Simulation summary

We ran GGA-PBEsol on orthorhombic SnPb$_{4}$Si$_{3}$ (No. 38) and found that its E$_{f}$ is 0.4 eV/atom.

We ran PET-MAD-S 1.6 (machine-learned potential) on BaPdTe (P-6m2) and found that its average volume per atom is 30 A^3/atom.